Calculated properties

## Hf4SSe3Te4 [Pm], Ta_{Hf} (site 3 of 4), 1-in-8 replacement
r2SCAN+D3(BJ) results
theoretical HOMO-LUMO gap: 0.000 eV

## Ag6SiSO8 [I41/amd], Na substituting for Ag (5-fold site), 1 in 12
r2SCAN results
unit cell dimension a: 6.968 angstrom
cell length c: 17.95 angstrom
average distance from the impurity site to the 2 nearest atoms: 2.236 angstrom
atomic volume change ΔΩ/Ω0: 0.372 %

## Cu2CsCl2I(100) surface [P2_1/m], d_slab = 14.1 Å
HSE12s results
theoretical minimum direct band gap: 3.792 eV

## NbK2RbO4(100) surface [I-42m], d_slab = 8.9 Å
PBEsol results
E_surf: 0.48 J/m²

## KNaTeBr6 [P312], (11-20) surface, 3.7 Å film
LDA results
electron work function: 6.18 eV

## Sb4SeTe5(100) surface [Imm2], d_slab = 4.3 Å
PBEsol results
E_surf: 0.21 J/m²

## Co [P6/mmm], (0001) surface, 6.4 Å film
optPBE-vdW results
electron work function: 4.99 eV
experiment: Co (P63/mmc): work function 5.2 eV (single crystal, (0001) face, angle-resolved photoemission)

## Mn8Os2SiGe [C2/m]
PBEsol results
remark: doubtful: it relaxed to a cell whose proportions differ from the given one's by over 8%
atomic volume: 11.7 Å^3/atom

## Zr5Te4(101) surface [I4/m], d_slab = 3.6 Å
PET-OMat-S (machine-learned potential) results
E_surf: 1.02 J/m²

## Nb2Te3 [P21/m], (010) surface, 3.6 Å film
r2SCAN results
remark: doubtful: the gap is so narrow that the bands may be crossed or inverted
theoretical bandgap energy: 0.11 eV

## Ni2PdPtSi2Ge2 [Pm]
r2SCAN results
enthalpy of formation: -0.44 eV/atom

## InAl3As2Sb2 [P3m1], (11-20) surface, 10.6 Å film
MACE-MPA-0 (machine-learned potential) results
E_surf: 0.35 J/m²

## In8N3As5 [Pmm2], neutral In_{As} (site 2 of 3), 32-atom cell, μi = μi(pure element)
HSE06 results
remark: doubtful: it includes the strain energy of another functional's geometry
formation energy: 2.21 eV

## ZnHgMg2S4(100) surface [I-42m], d_slab = 8.5 Å
r2SCAN results
E_surf: 1.04 J/m²

## SrSn2Se3 [P-3m1], (10-10) surface, 3.7 Å film
HSE06 results
IP: 4.98 eV

## TlAcSe2(11-20) surface [R-3m], d_slab = 13.5 Å
PBEsol results
IP: 4.12 eV

## Ti3Pb2O8(110) surface [C2/m], d_slab = 16.0 Å
HSE06 results
E_surf: 0.54 J/m²

## AlCuIrZr [F-43m]
PBEsol results
atomic volume: 15.3 Å^3/atom

## ZrLu2O5, (001) film, ~11 Å thick, indexed on the ordered crystal's axes, outermost Lu replaced by Y
HSE06 results
electron affinity (EA): 1.04 eV

## Ta4Pt [I4/m], (100) surface, 10.6 Å film
TM results
electron work function: 3.89 eV

## CrNaSe2 [R3m]
SevenNet-0 (machine-learned potential) results
K0: 47 GPa

## AlPd6Y [P4/mmm], neutral H_{i}, 32-atom cell, μi = μi(pure element)
HSE06 results
remark: doubtful: it includes the strain energy of another functional's geometry
formation energy: -0.63 eV

## Y3PSb2 [I4/mmm], (100) surface, 10.5 Å film
HSE06 results
electron work function: 3.88 eV

## ZrHfSi2O8 [I-4m2]
MACE-MPA-0+D3(BJ) (machine-learned potential) results
atomic volume: 11.0 Å^3/atom

## CdPt3O6 [Cmmm], Ga_{Cd}, 1-in-4 replacement
PBEsol results
remark: doubtful
total spin magnetic moment of the cell: 0.000 Bohr magnetons
maximum spin magnetic moment on a single atom: 0.000 Bohr magnetons

## Sr2Rh3Sb4 [Fmmm], (001) surface, 19.9 Å film
r2SCAN results
density of states within about 0.2 eV of the Fermi energy: 0.527 states/eV per atom

## RhCuF6 [R-3], neutral H_{i}, periodic cell with 32 atoms
AM05 results
total spin magnetic moment of the cell: 7 Bohr magnetons
maximum spin magnetic moment on a single atom: 0.664 Bohr magnetons

## SnGeS2Se2 [P3m1]
HSE12s results
theoretical largest spacing between adjacent energy levels near the Fermi level: 0.710 eV
theoretical HOMO-LUMO gap: 0.710 eV

## MoNbSe4 [C2/m], sheet, 3 ML
LDA results
density of states within about 0.2 eV of the Fermi energy: 0.631 states/eV per atom

## Y8As4PSe3 [R-3m], neutral V_{As} (site 2 of 2), 32-atom cell, μi = μi(pure element)
r2SCAN+SOC results
remark: doubtful: it includes the strain energy of another functional's geometry
formation energy: 4.37 eV

## Ga2AgAsS2 [F222]
PET-OMat-S (machine-learned potential) results
K0: 59 GPa

## Zn8S5Te3 [Cm], neutral S vacancy (site 4 of 5), 32-atom cell, from the pure elements
MS-B86bl results
remark: doubtful: it includes the strain energy of another functional's geometry
formation energy: 3.27 eV